Calculated properties

MoN (Pnma), interstitial Cl, another low site, Cl takes a site of N and pushes that atom out, Cl next to 6 Mo and 8 N, host N displaced off the lattice sites, 0.10 Å from the nearest ideal N site by r2SCAN (remark: not checked against measurements; the small cell strains the interstitial, raising its energy) -> ΔE without ZPE vs. the lowest-energy r2SCAN site (Cl next to 6 Mo and 7 N, host N off-lattice) 0.16 eV
In(OH)₂(H₂O)-PH₂ + H₂O₂ reaction in water (In–P bond oxidation, cluster model of InP), 4 further explicit waters, etchant at 1 mol/L, a second alternative to the lowest path found, multistep oxidation by PBE0-D3(BJ)/SMD//B3LYP-D4 (remark: this method missed its lab check; the metal has fewer neighbors than in many solids, so may react far more easily than its film; the metal may hold too few waters; ωB97M-V's barriers on metals are below measured ones) -> free energy of activation ΔG_act (25 °C, max. rise from reactants or any prior minimum) 121.6 kJ mol⁻¹
amorphous Ta2O5 with 4.7 OH per nm², surface Ta atom (bonded to 5 O, and to N of the adsorbate; 3.7 Å below the adsorbate-free surface's top heavy atom) beside intact adsorbed SiMe3(NMe2), coverage 0.79 per nm² by r2SCAN ΔSCF on r2SCAN+rVV10 geometries (remark: its lab check passed, but had no case like this; one small patch, and a learned potential made the glass; the surface is metastable, as it has a lower form; at best metastable, as a reacted form is lower; less sure for a transition metal in a compound) -> Ta 4f7/2 chemical shift referenced to the substrate's own Ta 4f7/2 line -0.28 eV, Ta 4f7/2 initial-state shift vs. the substrate line -0.20 eV, relaxation contribution to the Ta 4f7/2 chemical shift with respect to the substrate peak -0.08 eV
InP (F4̄3m), In-site Ga in the core of the 30° In-core Shockley partial, Burgers vector 1/6⟨112⟩, line along ⟨110⟩, glide plane (111), core structure: glide set, with its core atoms paired along the line, one defect per 16.7 Å of line by r2SCAN (remark: this method missed its lab check in Si) -> segregation energy to the dislocation for charge state 0, sign chosen so that positive means attraction 0.14 eV
Ge, interstitial F atom complexed with Al on a lattice site, at the measured lattice, charge 0, C1 but nearly Cs symmetry, local vibrational mode: the highest of 4, shared by the defect's Al and F by RPBE (remark: the cell may be too small) -> harmonic wavenumber for a supercell of 64 lattice sites with single-k-point sampling 590 cm^-1
zinc-blende Si₀.₅Ge₀.₅, vacancy on the Si sublattice complexed with B substituting for Si, an ordered alloy, net spin 1 μB at charge 0 and 2 μB at charge -1 by HISS (remark: the spin is unsure; such barriers missed their lab check, and real ones can be far lower) -> Marcus barrier for electron capture in charge state 0 0.93 eV, Marcus barrier for valence-band hole capture by the -1 charge state 0.36 eV
Ta_3 on single-layer WS₂, lowest form found, unreacted with the surface by PBEsol (remark: the same calculation in r2SCAN+rVV10 missed its lab check; the intact adatom is only metastable; rests on an intact structure that is metastable against reacting with the surface) -> E_b/n relative to isolated adatoms (positive = attractive) 2.67 eV
RhCl(PF₃)₂ adsorbed on Rh(211) already carrying 11.2 B adatoms per square nanometre, 1.78 nm² cell by rev-vdW-DF2 (remark: this method missed its lab check on clean surfaces; the surface itself rearranges; a bond is so stretched that an adsorbate may be little more than its pieces; it may split as it lands; an adsorbed state may be short-lived; the clean surface was searched harder than the layer) -> adsorption energy difference from the bare surface (positive if weaker) 0.16 eV
GaAs, interstitial Fe atom, net spin 4 μB at charge +2 and 3 μB at charge +1, in a metastable form at charge +1 by HSE06 (remark: from an extrapolated curve; such barriers missed their lab check, and real ones can be far lower) -> classical activation energy for electron capture at charge +2, from the CC diagram 1.19 eV, classical hole-capture energy barrier from the crossing of the configuration-coordinate curves, initial charge +1 0.07 eV
ScAl (Pm3̄m), freestanding NW (wire axis ∥ [100], D = 0.47 nm), 3 atoms per repeat, as Al2Sc, 300 K, current along the wire by RPBE on rescaled r2SCAN geometries (remark: not checked against measurements; the relaxation wasn't fully converged) -> conductance in the ballistic limit 2.52 G₀, Sharvin conductance per unit cross section G_Sh/A 1.12 ×10¹⁵ S/m², (G_bal/A)/(G_bal/A)_bulk 2.95, σ/σ_bulk in the constant relaxation time approximation with τ = τ_bulk 2.97, percentage of ballistic conductance carried by majority-spin electrons 60 %
bare Ir(111), Co atom (bonded to 6 C, and to 3 Ir of the surface) of intact adsorbed CoCp2, coverage 0.98 per nm² by RPBE ΔSCF on r2SCAN+rVV10 geometries (remark: not checked against measurements; partly dissociated, with a bond stretched by over 18%; may be in another magnetic state; less sure for a transition metal in a compound) -> core-level Co 2p3/2 binding-energy shift (relative to Co bonded to 7 C in gaseous CoCp(CO)2, after adding the adsorbate-free surface's work function) -2.71 eV
reaction Al(CH3CH(CH2)CH3)(iPr-amd)* → Al(CH3CH(CH2)CH3)* + iPr-amd* on Al/Cu-terminated θ-CuAl2(101), iPr-amd: N,N'-diisopropylacetamidinate by rev-vdW-DF2 (remark: this method missed its lab check; the barrier may be too low, as DFT didn't follow the whole path) -> transition-state energy relative to the adsorbed reactant 1.16 eV
InGaZnO₄ (amorphous, low density, 5.53 g/cm³), Ga atom (neighbours O at 1.82, 1.84, 1.85 and 1.85 Å; nearest metal In at 3.03 Å; 4.74 Å from the defect) at an O vacancy with one H 2.3 Å away (charge 0; as H on metal; the missing O was bonded to 1 Ga and 2 Zn; the metals nearest to the vacant site are Ga at 1.6 Å, Zn at 2.0 Å, Zn at 2.7 Å, Ga at 3.0 Å and Ga at 3.7 Å) by r2SCAN (remark: not checked against measurements; a learned potential made the glass; the structure isn't a minimum in HSE06; it may ionize in a larger cell; this method's Ga and In couplings were 30 to 70% too small in two measured radicals; the isotropic part lacks core polarization; this form is never the stable one in HSE06) -> ⁶⁹Ga Fermi-contact hyperfine constant 57.6 MHz, ⁶⁹Ga principal hyperfine coupling (smallest in magnitude) 55.8 MHz, ⁶⁹Ga hyperfine coupling A_yy (intermediate-magnitude principal value) 55.9 MHz, ⁶⁹Ga hyperfine principal value (largest in magnitude) 61.2 MHz
MoC (P6̄m2), Cr substituting for Mo, rich limits set by the pure elements or spontaneous vacancies, ignoring other compounds by PBEsol on r2SCAN geometries (remark: not checked against measurements) -> Cr impurity formation energy in the Mo-rich limit, referenced to bulk Cr 0.67 eV, Cr impurity formation energy in the C-rich limit, referenced to bulk Cr 0.22 eV
thermal ALD of NiAl on Al-terminated NiAl(100) from Ni(iPr-dad)2, then Al(CH3)3, doses: 10 Pa for 2 s then 100 Pa for 10 s, with 5 s purges, iPr-dad: 1,4-diisopropyl-1,4-diazabutadiene by a mean-field microkinetic model on optB88-vdW//rev-vdW-DF2 (worse than guessing on published processes) (remark: this model missed its lab check; the model has no sink for the precursor's carbon, so any that stays limits growth; no growth of NiAl, with solid C favoured; that may be false, as this functional puts deposition too far uphill) -> net Al growth per cycle at 100 °C 0.00 atoms/nm², net Ni growth per cycle at 100 °C 0.00 atoms/nm², net Al growth per cycle at 200 °C 0.0081 atoms/nm², net Ni growth per cycle at 200 °C 0.0079 atoms/nm²
CoSi2 (Fm-3m), La on Co's site by r2SCAN -> QTAIM atomic charge q(La) 1.09 e, La magnetic moment 0 Bohr magnetons, defect relaxation volume 31.9 Å³, shortest lanthanum-silicon distance 2.85 Å
amorphous Ga-Zn-O with Ga:Zn = 1:2, O atom (bonded to 2 Ga and 1 Zn at 1.83 to 1.92 Å), defect-free, quenched sample 3 by LAK on r2SCAN geometries (remark: such values missed their lab check; a learned potential made the glass) -> ¹⁷O quadrupole coupling constant (C_Q) 3.97 MHz
clean (100) facet of TiC, ordered monolayer of the amine C8H19N (R-NH2 → RNH2*, R = octyl), 4.29 molecules per nm², 2 per cell by r2SCAN+rVV10 on rev-vdW-DF2 geometries (remark: not checked against measurements) -> SAM formation energy per molecule vs the unfunctionalized surface and gas-phase precursor (negative if exothermic) -1.49 eV, work function of the surface without the monolayer 4.55 eV
amorphous In₂O₃ (a-In₂O₃), O atom (bonded to 4 In; to 3 In without the defect; 2.75 Å from the defect) at an O vacancy holding two H (charge 0; as two H on metals; the missing O was bonded to 4 In; nearest metals In at 2.0 Å, In at 2.2 Å, In at 2.3 Å, In at 2.4 Å and In at 3.3 Å) by r2SCAN (remark: not checked against measurements; a learned potential made the glass; with the core hole its sign may differ) -> initial-state O 1s core-level shift (CLS) from the mean O binding energy in the defect-free film 0.06 eV, initial-state O 1s core-level binding energy shift relative to the same atom in the defect-free structure -0.15 eV
reaction Ru(CH3C(O)CC(CH3)O)(acac)* → Ru(acac)* + CH3C(O)CC(CH3)O* on Al-terminated RuAl(100), acac: acetylacetonate by harmonic transition-state theory on optB88-vdW//rev-vdW-DF2 (remark: the same calculation in rev-vdW-DF2 missed its lab check on barriers) -> log10 k_fwd (s⁻¹) at 200 °C 0.9, log10 k_fwd (s⁻¹) at 300 °C 3.2, log10 k_fwd (s⁻¹) at 400 °C 4.8, log10 of the reverse rate constant in s⁻¹ at 300 °C, per site at unit coverages 5.8
dissociation of adsorbed AlHI into adsorbed AlH and I on the Al/Ir-terminated IrAl(110) surface by harmonic transition-state theory on r2SCAN+rVV10//rev-vdW-DF2 (remark: the same calculation in rev-vdW-DF2 missed its lab check on barriers) -> log10 of the reverse rate constant in s⁻¹ at 300 °C, per site at unit coverages 7.7
ordered Hf₀.₅Zr₀.₅O₂ (Pc), interstitial H atom complexed with an interstitial H atom, polar orthorhombic phase, Hf and Zr in alternate (001) planes, charge -2, C1 symmetry, local vibrational mode: the highest of 6 by RPBE at r2SCAN's lattice -> harmonic wavenumber for a supercell of 96 lattice sites with single-k-point sampling 1656 cm^-1
wz-ZnO:Li,Y with 8.33% Li and 8.33% Y as percentages of all cation sites, stress-free, one quasi-random Zn40Li4Y4O48 cell, lowest unconstrained path found for polarization reversal in 48 formula units by LDA (remark: not checked against measurements) -> barrier height for polarization switching 45.2 meV per formula unit
ordered Mg₀.₁₂₅Zn₀.₈₇₅Se (F4̄3m), Rh substituting for Mg, an ordered alloy by HSE06 -> spectral width of the emission at T = 300 K (h⁺ capture, initial q = -1) 0.29 eV